DFT results

We ran PBEsol+DMFT on CrPdNi4 (space group F-43m) (remark: not the ground state) and found that its computed band-gap energy is 0.00 eV. When Sn3SiGe4 (space group Cm) (+3% uniaxial strain along [001], other dimensions held) is calculated with DFT-HSE06, the computed band-gap energy is 0.00 eV.